Calculated properties

| formula | symmetry | case | method | remark | result |
|---|---|---|---|---|---|
| monoclinic Al2Zn2Au5 | No. 12 | (0 0 1) surface, 10.4-Å-thick slab | r2SCAN+SOC | - | density of states within about 0.2 eV of the Fermi level 0.244 states/eV per atom |
| cubic AlFeCrW | No. 216 | - | HSE | - | density of states within about 0.4 eV of the Fermi level 0.502 states/eV per atom; spin polarisation near the Fermi level -98.59 %; largest spin moment on one atom 1.953 μB |
| orthorhombic AgCu2LiO4 | No. 25 | - | GGA-PBEsol | - | density of states within about 0.4 eV of the Fermi level 0.422 states/eV per atom; highest zone-centre vibration of the computed cell 568.5 cm⁻¹ |
| tetragonal ZnCrZr2 | No. 123 | (1 1 0) surface, 6.9-Å-thick slab | GGA-PBEsol | - | density of states within about 0.2 eV of the Fermi level 1.075 states/eV per atom; spin polarisation near the Fermi level -16.98 %; largest spin moment on one atom 1.732 μB |
| hexagonal Ti5Ge3 | No. 193 | Cu atom occupying a Ge lattice site, 1 out of 12 | r²SCAN | - | lattice constant a 7.532 Å; lattice constant c 5.202 Å; mean distance from the doped site to its 11 nearest neighbours 2.733 Å; change in volume per atom -0.356 % |
| baddeleyite titanium(IV) oxide | - | Pd atom occupying a Ti lattice site, 1 out of 8 | r²SCAN | - | lattice constant a 4.846 Å; lattice constant b 4.815 Å; lattice constant c 5.125 Å; mean distance from the doped site to its 7 nearest neighbours 2.103 Å; change in volume per atom 1.936 % |
| orthorhombic BiWSc2O8 | No. 65 | (0 1 0) surface, 6.9-Å-thick slab | HSE | - | calculated band gap 0.00 eV |
| cubic Rh2MnSc | No. 225 | - | HSE | - | density of states within about 0.4 eV of the Fermi level 0.320 states/eV per atom; spin polarisation near the Fermi level -8.90 %; largest spin moment on one atom 4.312 μB |
| triclinic Al2AgCuS2Te2 | No. 1 | - | vdW-DF-cx | - | electron effective mass 0.15 electron masses |
| orthorhombic AlPt2 | No. 62 | (1 0 0) surface, 8.1-Å-thick slab | GGA-PBEsol | - | surface energy 2.12 J/m² |
| B1 yttrium(III) nitride | - | As atom occupying a N lattice site, 1 out of 27 | r²SCAN | - | lattice constant a 4.935 Å; mean distance from the doped site to its 6 nearest neighbours 2.638 Å; change in volume per atom 2.419 % |
| triclinic FeNaSO4F | No. 2 | N atom occupying an O lattice site (site 4 of 4), 1 out of 16 | r²SCAN | - | substitution energy 3.15 eV |
| tetragonal ordered InAs0.2Sb0.8 | No. 82 | - | r²SCAN | - | lattice constant a 10.22 Å; lattice constant c 6.470 Å; density 5.583 g/cm³; mean distance to the nearest neighbour 2.748 Å; shortest distance between two atoms 2.668 Å |
| triclinic Ag3CsF6 | No. 1 | Hg atom occupying an Ag lattice site (site 1 of 3), 1 out of 9 | r²SCAN | - | lattice constant a 6.124 Å; lattice constant b 6.137 Å; lattice constant c 6.268 Å; mean distance from the doped site to its 6 nearest neighbours 2.301 Å |
| Na3H2I | - | (100) film, about 9 Å thick (on the ordered crystal's own axes) | MS1 | - | electron affinity 0.95 eV |
| NiAs-type CuSn | No. 194 | Sb atom occupying a Sn lattice site, 1 out of 16 | GGA-PBEsol | - | substitution energy 0.16 eV |
| trigonal SnGe11 | No. 157 | neutral Sn-on-Ge antisite (site 1 of 5), 36-atom supercell, Ge-rich conditions | LDA | doubtful: it includes the strain energy of another functional's geometry | formation energy -0.37 eV |
| tetragonal Ga3Cu4Ca2Si | No. 115 | - | WC | - | density of states within about 0.4 eV of the Fermi level 0.403 states/eV per atom |
| triclinic Zr4N3 | No. 2 | P atom occupying a N lattice site (site 1 of 2), 1 out of 12 | r²SCAN | - | density of states within about 0.4 eV of the Fermi level 0.375 states/eV per atom |
| monoclinic Sc4SbTe4 | No. 12 | neutral Te-site vacancy (4-fold site), 27-atom host supercell, chemical potentials taken from the elemental phases | r²SCAN | - | formation energy 3.74 eV |
| rhombohedral W2Nb2O11 | No. 166 | - | r2SCAN+D3(BJ) | doubtful | hole mass (harmonic mean over directions) 2.444 m_e |
| tetragonal InY4Se3 | No. 139 | (1 0 0) surface, 14.5-Å-thick slab | r2SCAN+rVV10 | - | surface energy 0.80 J/m² |
| CdZn4O5 | I-4 | (100) surface, 3.7 Å film | HSE | - | ionization energy 7.04 eV |
| tetragonal Zn3Ca2Sr | No. 123 | - | r2SCAN+rVV10 | - | density of states within about 0.2 eV of the Fermi level 0.677 states/eV per atom |